First-principles data

SiO2 on (111) silicon, O atom (bonded to 2 Si at 1.60 to 1.65 Å with an angle of 151°; 3.9 Å from the defect's centre; 0.9 Å into the amorphous SiO2 from the interface) at a Si dangling bond (backed by three Si, a centre of the Pb family) (charge 0; spin moment 1 μB; 0.8 Å into the Si from the interface) in a stack by PBEsol ΔSCF on HSE06 geometries (remark: atoms' shifts narrowly missed their lab check; one small model of the interface) => initial-state part of the O 1s shift (relative to the same atom without the defect) -0.01 eV, final-state (screening) part of the O 1s shift (relative to the same atom without the defect) -0.01 eV
low-density a-InGaZnO4 model with ρ = 4.75 g·cm⁻³, O atom (bonded to 2 In and 1 Ga; 2.34 Å from the defect) at interstitial H (charge +1; as a hydroxyl; nearest metals In at 2.5 Å, In at 2.6 Å, In at 2.7 Å, Zn at 2.9 Å and Ga at 3.2 Å) by LAK on r2SCAN geometries (remark: such values missed their lab check; a learned potential made the glass) => quadrupole coupling C_Q of ¹⁷O 4.42 MHz
substitutional defect Mo_Hf in an unsupported 1T-HfSe2 sheet one monolayer thick by r2SCAN+rVV10+SOC (remark: a shallow level, mostly set by the cell's size; depends on the cell's size; such values missed their lab check) => transition level above valence band (0/-1) 0.17 eV, transition level below conduction band (0/-1) 0.62 eV, transition level relative to the vacuum level (0/-1) -5.55 eV
bare (-111) surface of monoclinic ZrO2, surface Zr atom (bonded to 6 O and H; 0.9 Å below the adsorbate-free surface's top heavy atom) beside reacted B2H6 (rearranged), adsorbate coverage of 0.75 per nm² by HSE06 ΔSCF on r2SCAN+rVV10 geometries (remark: its lab check passed, but had no case like this; other products may be lower; less sure for a transition metal in a compound) => core-level Zr 3d5/2 binding-energy shift (relative to the substrate's own line) 0.04 eV
dissociative electron attachment to gas-phase Si(SiH3)Cl yielding Si(SiH3)⁻ + Cl by PBE0-D3(BJ)//ωB97X-D3(BJ) (remark: not checked against measurements) => thermochemical threshold energy at 0 K 2.44 eV
A7 P in R-3m, no. 166, geometry optimized at the r²SCAN level by DFT-HSE06 (remark: without dispersion, so weakly bound layers or chains may lie too far apart) => mean Fermi velocity 8.15 ×10⁵ m/s
Mo in Im-3m, no. 229, tensile axis [100], superimposed isotropic tension held at 2 GPa, remaining stresses relaxed, with the hydrostatically expanded crystal as the stress and strain reference by DFT-r2SCAN (remark: not checked against measurements) => ideal tensile strength (first peak of the true stress) 31.0 GPa, engineering tensile strain at the peak stress 12.5 %
gas-phase ion-pair formation e⁻ + Ni(C2Me2)(CO)2 → Ni(CO)2⁻ + MeC≡CMe⁺ + e⁻, C2Me2: 2-butyne by B2GP-PLYP-D3(BJ)//ωB97X-D3(BJ) (remark: not checked against measurements; the double hybrid and the other functionals disagree; spin-contaminated) => thermochemical threshold energy at 0 K 12.35 eV
alpha-quartz SiO2 in P3221, B on Si's site next to P on Si's site, charge 0, C1 symmetry, local vibrational mode: the 5th highest of 6, in a phonon gap by DFT-r2SCAN (remark: its lab check passed, but had no case like this) => isotope shift of the harmonic wavenumber (¹⁰B in place of ¹¹B at the defect's B) 8.3 cm-1
SiCl3OCH(CH3)2 adsorbed on Ti5Si3(0001) exposing both Si and Ti atoms by rev-vdW-DF2 (remark: the program warned about an electronic state; some starts fell apart, so it may be short-lived) => shortest bond from adsorbate O to surface Ti 2.19 Å, shortest bond from adsorbate Si to surface Ti 2.74 Å, shortest bond from adsorbate Cl to surface Ti 2.39 Å, C-C bond length within the adsorbate 1.51 Å, C-O bond length within the adsorbate 1.49 Å, O-Si bond length within the adsorbate 1.70 Å
amorphous HfO2 surface bearing 6.7 OH groups per nm², (cyclopentadienyl)trimethoxohafnium adsorbed on a full inhibitor layer of bis(dimethylamino)dimethylsilane (bound by SiMe2(NMe2)2 + H* → SiC4H12N* + C2H7N; 1.7 per nm²), less one molecule per cell,, surface cell area 1.19 nm² by transition-state theory on HSE06-D3(BJ)//r2SCAN+rVV10 (remark: not checked against measurements; one patch of a glass that a learned potential made; with estimated vibrations) => Arrhenius activation energy of molecular desorption (250 °C) 1.96 eV, log10 of the rate constant of molecular desorption in s⁻¹ (150 °C) 0.8, log10 of the rate constant of molecular desorption in s⁻¹ (250 °C) 5.2, log10 of the rate constant of molecular desorption in s⁻¹ (350 °C) 8.3
Si–O bond-breaking reaction of the HF2⁻ anion with the gallium silicate cluster Si(OH)3-OGa(OH)2(H2O) in water, associative attack at 1 molar etchant, with 3 more water molecules included explicitly by LC-ωPBE-D3(BJ)/SMD//B3LYP-D4 (remark: this method missed its lab check; in ωB97M-V/SMD it lies below a neighboring minimum, so is no barrier from that side; includes the metal's uptake of water; the metal may hold too few waters; forms with a further bridge, which can be much lower, were left out) => Gibbs energy of the first transition state relative to the separated reactants (Si-F forms, 25 °C) 30.6 kJ/mol